Formula, Case, Method, "d(Mn-O) of the new bond, product [Å]"
α-cristobalite SiO2(101) with 4.9 single silanols per nm², "reaction O-H* + Mn(EtCp)2 → O-Mn(EtCp)* + EtCpH (first ligand exchange), 1.63 nm² cell", r2SCAN+rVV10, 1.86